Experimentally, unstrained SiC (15R, R3m) has a band gap of 3.0 eV (indirect). We ran r²SCAN on 15R-silicon carbide (+1.6% uniaxial strain parallel to [1-100]) and found that its calculated electronic band gap is 2.22 eV. We ran HSE06 on La2ScFeO6 (#187) and found that its calculated electronic band gap is 2.18 eV. When Sc3Te4 (#220) (fixed Np3Te4 cell) is calculated with PBEsol, the calculated electronic band gap is 0.00 eV. We ran r²SCAN on Cs2Al2Se3S (#6) and found that its calculated electronic band gap is 3.39 eV.